| Compound | System | Theory | Remark | Normal component of the electric field within the film (negative if directed against the polarisation) [MV/cm] |
|---|---|---|---|---|
| (001)-oriented polar orthorhombic Hf0.5Zr0.5O2 (space group Pca2_1) between short-circuited (110)-oriented tungsten electrodes | 8 cation planes thick, ordered alloy, bcc W strained to fit the film, abrupt single-domain model, polarization counted from cubic fluorite, with Mg in place of all the outermost cations and 1 O removed for each outermost cation at its top interface, polarized toward the top interface | r2SCAN+rVV10 | not checked against measurements; the film became distorted at an interface | 4.2 |
| Pt(111)/w-Al0.67Sc0.33N(0001)/Pt(111) capacitor in short circuit | 8 cation planes thick, ordered alloy with zigzag chains of the rarer cation, fcc Pt strained to fit the film, single domain, with 1/3 O added for each outermost cation at its top interface, polarized away from the top interface | RPBE on r2SCAN+rVV10 geometries | not checked against measurements; an interface reacted | 3.7 |